- IrRh6In (P4/mmm), +3% uniaxial strain along [001], other dimensions held: r²SCAN computed band gap 0.00 eV
- Mo2 Ta1 Te6 (P-6m2): r²SCAN computed band gap 0.00 eV
- Cd2As2O7 (P-1): PBE0-1/3 computed band gap 5.17 eV
- Pb4 S1 Se1 Te2 (Imma), under +3% shear between [010] and [001]: r²SCAN computed band gap 0.72 eV
- S4 Se1 Sn4 Te3 (P3m1), +2% biaxial strain in (0001), no Poisson relaxation: r²SCAN-L computed band gap 0.00 eV
- Hf1 O10 Ti2 Zr2 (R3m), P = 10 GPa: HSE06 computed band gap 3.40 eV
- Fe5 Ni6 Pt1 (Immm): PBEsol computed band gap 0.00 eV
- NiGeF4 (C2/c): HSE06 computed band gap 4.61 eV
- anticotunnite magnesium silicide: PBEsol computed band gap 0.00 eV; vs experiment: Mg2Si (cubic, Fm-3m): band gap 0.77 eV
- S1 Se2 Sn4 Te1 (R3m), in the Ge4SSe2Te lattice: HSE06 computed band gap 0.00 eV
- C4 Mo1 Si1 W2 (P3m1), biaxial ε∥ = -2%, (0001) plane: HISS computed band gap 0.00 eV
- LaHfSbO6 (P312), +1% biaxial strain in the (11-20) plane: BLYP computed band gap 2.50 eV
- Ga2S2Te (I41md): EV93 computed band gap 2.49 eV
- Ba2IrCuAl4 (Amm2), +2.4% biaxial strain in the (100) plane: LDA computed band gap 0.00 eV
- Co1 Li1 Na1 S2 (Cm): LDA computed band gap 0.00 eV
- wurtzite zinc sulfide (P6_3mc): GW (G0W0 from LDA) computed band gap 3.46 eV; vs experiment: band gap 3.91 eV (2H, 2 K, gap at Gamma)
- Cd1 Hg1 Mg1 Te4 Zn1 (Pmm2), -1% strain applied along the [010] axis: HSE06 computed band gap 1.45 eV
- Ni1 O8 V3 (Cm): HSE06 (remark: doubtful) computed band gap 1.62 eV
- La1 Nd2 O1 Sn1 (P4/mmm), biaxial ε∥ = +1%, (001) plane: HISS computed band gap 0.00 eV
- Ge2 Hf2 V1 (P4/mbm): r²SCAN computed band gap 0.00 eV
- Ag1 La2 Si1 (Fm-3m): HSE06 computed band gap 0.00 eV
- Fe1 Ni1 Pt2 (Pmmm): MS-B86bl computed band gap 0.00 eV
- As5 Ga1 (Cc): r²SCAN+D3(BJ) computed band gap 0.69 eV
- C3H6N10Se3 (P1), P = 2 GPa: M06-SX computed band gap 0.98 eV